When neutral nitrogen in an interstitial position in khatyrkite (CuAl2) (24-atom simulation cell) is calculated with rSCAN, the density of states within about 0.4 eV of the Fermi energy is 0.294 states/eV per atom. We ran DFT-PBEsol on Zn2CdSeTe2 (space group P3m1, no. 156) (remark: doubtful: the gap is so narrow that the bands may be inverted) and found that its direction-averaged hole mass mh (harmonic mean) is 0.130 m₀. When ordered Hf0.2Ti0.8Se2 (space group P-3m1, no. 164) is calculated with SCAN, the density of states within about 0.4 eV of the Fermi energy is 0.227 states/eV per atom. When a neutral vacant nitrogen site (next to 1 Al, 2 Ga and 1 In) in AlGa3In4N8 (space group P-4, no. 81) (32 atoms per supercell, pure elements as reference) is calculated with PET-OMat-S+D3(BJ) (machine-learned potential), the defect formation energy is 2.68 eV. We ran PBE+D3(BJ) on an atomically thin sheet of SiSSe (space group P3m1, no. 156) (2 layers thick) (remark: doubtful) and found that its electron affinity (EA) is 5.49 eV. We ran DFT-PBEsol on the (001) face of ordered PtGe0.5Si0.5 (space group P2_1/c, no. 14) (film thickness 7.3 Å) and found that its E_surf is 1.50 J m⁻². When InGa2AlO6 (space group R3) is calculated with DFT-PBEsol, the heat of formation is -2.15 eV per atom. We ran SCAN on the (001) face of Fe2SbAsS2 (space group P-1, no. 2) (film thickness 10.8 Å) (remark: doubtful) and found that its electron affinity (EA) is 4.82 eV. When an atomically thin sheet of ReMoS4 (space group Cm, no. 8) (layer count 1) is calculated with DFT-PBE, the density of states within about 0.2 eV of the Fermi energy is 0.510 states/eV per atom. When ZrGeSi (space group F222, no. 22) is calculated with PET-OMat-S (machine-learned potential), the atomic volume is 17.6 A^3/atom. When BiSb3Te6 (space group R3m, no. 160) is calculated with PBE+D3(BJ), the lattice constant a is 4.303 angstrom and the unit cell dimension c is 59.58 angstrom. As measured, AlN (P63mc) has an ionisation energy of 9.5 eV (air-exposed epitaxial film, unchanged after sputter and anneal, synchrotron ARUPS). When the (10-10) face of aluminum nitride (film thickness 13.5 Å) is calculated with DFT (LDA), the ionization potential is 5.87 eV.